Calculated properties

HSE06 run on a-HfO2/a-In2O3 stack, O atom (bonded to 3 In at 2.06 to 2.13 Å; 3.1 Å from the defect's centre; 2.8 Å into the amorphous In2O3 from the interface) at an O vacancy with added NH (charge 0; 1.0 Å into the amorphous In2O3 from the interface) in a stack (remark: one small model of the interface) finished: q_IAO(O) in the ground state = -0.83 e
HSE06 run on Si(001)–SiO2 interface model 2, O atom (bonded to 2 Si at 1.57 to 1.81 Å with an angle of 158°; 2.2 Å from the defect's centre; 2.1 Å into the amorphous SiO2 from the interface) at interstitial H (charge -1; 3.8 Å into the amorphous SiO2 from the interface) in a stack (remark: one small model of the interface) finished: q_IAO(O) in the ground state = -0.93 e
HSE06 run on Si(001)/SiO2/HfO2 stack, O atom (bonded to 2 Si at 1.64 Å with an angle of 149°; 1.6 Å from the defect's centre; at the Si/SiO2 interface at the channel's lower face) at a Si dangling bond (backed by two Si and one O) (charge 0; spin moment 1 μB; 0.5 Å into the Si from the Si/SiO2 interface at the channel's lower face) in a stack (remark: one small model of the interface) finished: q_IAO(O) in the ground state = -0.89 e
HSE06 run on SiO2 on strained Si0.75Ge0.25(110) lattice-matched in plane to Si, O atom (bonded to 2 Si at 1.61 to 1.62 Å with an angle of 153°; 2.5 Å from the defect's centre; 4.9 Å into the amorphous SiO2 from the interface) at an O vacancy (charge 0; 5.5 Å into the amorphous SiO2 from the interface) in a stack (remark: one small model of the interface) finished: q_IAO(O) in the ground state = -0.92 e
HSE06 on HSE06+D3(BJ) geometries run on non-crystalline Al2O3 on top of a single WSe2 monolayer, O atom (bonded to 3 Al at 1.76 to 1.87 Å; 1.2 Å into the amorphous Al2O3 from the interface) in a stack (remark: one small model of the interface) finished: q_IAO(O) in the ground state = -0.90 e
HSE06 run on a-HfO2/a-InGaZn4O7 stack, O atom (bonded to 3 Hf at 2.05 to 2.43 Å; 4.3 Å into the amorphous HfO2 from the interface) in a stack (remark: one small model of the interface) finished: q_IAO(O) in the ground state = -0.80 e
HSE06 run on Al2O3/SiO2 on Si(001), O atom (bonded to 2 Si at 1.58 to 1.60 Å with an angle of 134°; 0.3 Å into the amorphous Al2O3 from the SiO2/Al2O3 interface nearest the channel's upper face) in a stack (remark: one small model of the interface) finished: q_IAO(O) in the ground state = -0.90 e
HSE06 run on amorphous SiO2 on amorphous InGaZnO4, O atom (bonded to 2 Si at 1.62 Å with an angle of 123°; 5.8 Å into the amorphous SiO2 from the interface) in a stack (remark: one small model of the interface) finished: q_IAO(O) in the ground state = -0.93 e